When PdPtSe<sub>2</sub>Te<sub>2</sub> (space group P3m1, trigonal) is calculated with DFT (PBE), the N(E) within ~0.4 eV of E<sub>F</sub> is 0.383 states/eV per atom.
When a (110)-cut slab of SSeSn (parent-cubic {100} orientation, thickness of about 8 Å, with replacement of the outermost sulfur by oxygen) is calculated with DFT (PBE), the electron affinity is 5.3 eV.
We ran DFT (PBE) on Br at the Cl position (Br<sub>Cl</sub>) in Cl<sub>2</sub>CrH<sub>12</sub>IN<sub>4</sub> (space group C2/m, monoclinic) (sublattice concentration 1/4) and found that its total spin moment m<sub>s</sub> of the cell is 6 μB and its highest spin magnetic moment among all atomic sites is 2.798 μB.
We ran MACE-MPA-0 (machine-learned potential) on NiSiTi (space group P4/nmm, tetragonal) and found that its minimum optical phonon frequency ω<sub>min</sub> at the Γ point (imaginary modes negative) is 156.0 1/cm.